DFT results

rev-vdW-DF2//r2SCAN+rVV10 gives SiF4 adsorbed on amorphous Al2O3 with 7.2 F per nm² (undissociated, 0.90 molecules/nm²) (remark: not checked against measurements; one small patch, and a learned potential made the glass; the surface is metastable, as it has a lower form; at best metastable, as a reacted form is lower in r2SCAN+rVV10; a bond of the surface opens) an adsorption energy (negative if bound) of -0.85 eV.